Calculated properties

Calculations on monoclinic lithium rubidium sulphate (space group P21/c, No. 14) with HSE yield a theoretical band gap E_g of 7.21 eV.
Calculations on CuPd2F6 (space group C2/c) with r²SCAN+rVV10 yield a theoretical band gap E_g of 0.73 eV.
With HSE, we obtain for triclinic Br4CsHg2In (space group P1, No. 1) a theoretical band gap E_g of 2.91 eV.
With HSE, we obtain for monoclinic Li3MnPu2S6 (space group C2/m, No. 12) a theoretical band gap E_g of 0.17 eV.